Simulation summary

According to r2SCAN, Ca4AuSn3 [Pmm2] has a Bader volume averaged over Ca sites of 16.0 Å³, a Bader volume averaged over Au sites of 41.3 Å³ and a Bader volume averaged over Sn sites of 43.2 Å³.
At the r2SCAN level, Al1 La2 Pt4 Zn3 [P-4m2] shows a Bader volume averaged over La sites of 21.2 Å³, a Bader volume averaged over Pt sites of 25.6 Å³, a Bader volume averaged over Zn sites of 13.2 Å³ and a Bader volume averaged over Al sites of 8.0 Å³.